We ran ωB97M-V/SMD//B3LYP-D4 on the second transition state of attack by aqueous HF with H3O⁺ on the V2O5 model cluster VO(OH)2-OVO(OH)2 (V–O cleavage pathway) (3 further explicit waters, etchant at 1 mol/L, its parts already together, a path on which the metal first binds the new group; at this point: H transfer) and found that its V–O(leaving group) Wiberg bond index is 0.38, its IAO net charge q(V) of the central atom is 1.48 e and its q_IAO(leaving O) is -0.75 e.
When the second intermediate in the aqueous cleavage of the V-O bond of VO(OH)2-OVO(OH)2 (a cluster model of V2O5) by HF with H3O⁺ (3 further explicit waters, etchant at 1 mol/L, its parts already together, a path on which the metal first binds the new group; at this point: with the bond whole and a new group other than water on the metal) is calculated with ωB97M-V/SMD//B3LYP-D4, the V–O(leaving group) Wiberg bond index is 0.34, the IAO net charge q(V) of the central atom is 1.48 e, the q_IAO(leaving O) is -0.74 e and the Wiberg index of the V–F bond just formed is 0.62.
We ran ωB97M-V/SMD//B3LYP-D4 on the third intermediate in the aqueous cleavage of the V-O bond of VO(OH)2-OVO(OH)2 (a cluster model of V2O5) by H2O2 (keeping its O-O bond) (3 further explicit waters, etchant at 1 mol/L, a path on which the metal first binds the new group; at this point: with the bond whole and a new group other than water on the metal) and found that its V–O(leaving group) Wiberg bond index is 0.65, its IAO net charge q(V) of the central atom is 1.44 e and its q_IAO(leaving O) is -0.77 e.